DFT results

Within GGA-PBEsol, 3-atom tin cluster on the (111) surface of silver (most stable cluster geometry obtained, surface reaction not included) (remark: the same calculation in r2SCAN+rVV10 missed its lab check) is found to have a cluster binding energy per atom vs. separated adatoms on the surface (positive = bound) of 0.51 eV and a dissociation energy for loss of one atom as an isolated adatom of 0.86 eV.

a 2-atom Al cluster on monolayer MoTe2 (lowest form found, unreacted with the surface) was studied in GGA-PBEsol (remark: the same calculation in r2SCAN+rVV10 missed its lab check), where its cluster binding energy per atom vs. separated adatoms on the surface (positive = bound) equals 0.25 eV, its dissociation energy for loss of one atom as an isolated adatom equals 0.50 eV, its E/atom above the bulk metal equals 1.99 eV and its E_bind per atom, free-atom reference (positive = stable) equals 1.82 eV.

an adsorbed 2-atom Bi cluster on hydroxylated monoclinic-phase HfO₂(1̄11) carrying 2.3 terminal and 2.3 bridging OH per nm² (most stable cluster geometry obtained, surface reaction not included) was studied in r²SCAN+rVV10 (remark: this method missed its lab check), where its cluster binding energy per atom vs. separated adatoms on the surface (positive = bound) equals 1.01 eV, its dissociation energy for loss of one atom as an isolated adatom equals 2.02 eV and its E_bind per atom, free-atom reference (positive = stable) equals 1.69 eV.

Within GGA-PBEsol, a 4-atom Nb cluster on β-Si₃N₄(101̄0) with 4.5 NH₂ and 4.5 NH per nm² (most stable cluster geometry obtained, surface reaction not included) (remark: the same calculation in r2SCAN+rVV10 missed its lab check; rests on an intact structure that is metastable against reacting with the surface) is found to have a cluster binding energy per atom vs. separated adatoms on the surface (positive = bound) of 2.86 eV, an E/atom above the bulk metal of 2.96 eV and a dissociation energy into adsorbed 2-atom and 2-atom clusters of 3.73 eV.

Within rev-vdW-DF2, a cluster of 3 gold atoms on a silanized, (101)-oriented α-cristobalite SiO₂ substrate with 2.4 trimethylsilyloxy and 2.4 OH groups per square nanometre (most stable cluster geometry obtained, surface reaction not included) (remark: the same calculation in r2SCAN+rVV10 missed its lab check; may include a change of the surface itself; an atom lies within the surface) is found to have a cluster binding energy per atom vs. separated adatoms on the surface (positive = bound) of 1.18 eV, a dissociation energy for loss of one atom as an isolated adatom of 0.78 eV, an E/atom above the bulk metal of 1.74 eV and an E_bind per atom, free-atom reference (positive = stable) of 1.63 eV.

a 4-atom Sn cluster adsorbed on Si(111) whose top Si atoms each carry one CH₃ (most stable cluster geometry obtained, surface reaction not included) was studied in HSE06+D3(BJ)//r²SCAN+rVV10 (remark: the same calculation in r2SCAN+rVV10 missed its lab check), where its cluster binding energy per atom vs. separated adatoms on the surface (positive = bound) equals 1.95 eV, its E_bind per atom, free-atom reference (positive = stable) equals 2.44 eV and its dissociation energy into adsorbed 2-atom and 2-atom clusters equals 3.85 eV.

a 2-atom Mg cluster on monolayer 1T-SnS2 (lowest form found, including any reaction with the surface) was studied in HSE06+D3(BJ)//r²SCAN+rVV10 (remark: the same calculation in r2SCAN+rVV10 missed its lab check; it reacts with the surface, and a lower structure may well be missing), where its cluster binding energy per atom vs. separated adatoms on the surface (positive = bound) equals 0.20 eV and its E_bind per atom, free-atom reference (positive = stable) equals 2.57 eV.

Within GGA-PBEsol, a supported Ti_2 cluster on Mo(110) with a half-monolayer (2×1) adlayer of O in 3-fold hollows (putative global minimum, including any reaction with the surface) (remark: the same calculation in r2SCAN+rVV10 missed its lab check; it reacts with the surface, and a lower structure may well be missing) is found to have a cluster binding energy per atom vs. separated adatoms on the surface (positive = bound) of 0.81 eV, an E/atom above the bulk metal of -0.89 eV and an E_bind per atom, free-atom reference (positive = stable) of 6.71 eV.